Computed values

DFT-HSE06 gives a gallium–molybdenum defect pair (GaIn–MoIn) in bixbyite indium sesquioxide [Ia-3, #206] (charge +1, spin 1, on the In site with 6 O at a mean 2.18 Å and the In site with 6 O at a mean 2.19 Å, about C1 symmetry, nucleus: In with 6 O at 2.13 to 2.27 Å, 3.33 Å from the atom with the most spin) a ¹¹⁵In nuclear quadrupole coupling constant of -121 MHz, a ηQ of 0.81, a spin density integrated over the atom's Voronoi cell of 0.007 electrons, a net s-electron spin within the atom's projector augmented-wave sphere of 0.006 electrons and a PAW-sphere p spin population of the atom of 0.002 electrons.